DFT results

[DFT (r2SCAN)] nickel germanide Ni3Ge2 (Pmma, No. 51): E_form = -0.26 eV/atom
[hybrid DFT (HSE06)] beryllium cobalt sulfide Be3CoS4 (P-43m, No. 215): theoretical bandgap energy = 2.96 eV
[DFT (r2SCAN)] zinc antimonide ZnSb2 (Pbca, No. 61), (310) facet: surface energy σ = 0.39 J/m²
[r²SCAN+U, with HSE06's ε∞] BiVO3 (P21/c): maximum phonon frequency ω_max at Γ (with NAC) = 650 cm^-1, maximum refractive index n over all polarization directions = 2.58
[HSEsol, of the electrons alone, at long wavelengths] MgTe2 (Pnnm): double refraction = 0.503, refractive index = 2.871
[DFT (r2SCAN)] Ca3La4S5Si4 (R-3m, No. 166): E_form = -1.82 eV/atom
[DFT (r2SCAN)] Y2Ti3O9 (P212121): low-frequency dielectric constant = 46.0
[DFT (r2SCAN)] tungsten rhenium carbide W2ReC3 (P-62c, No. 190): mass per unit volume = 15.94 g cm⁻³, energy relative to competing phases = 41 meV atom⁻¹, cohesive energy = 7.82 eV/atom, total density of states (TDOS) at EF = 0.23 per eV per atom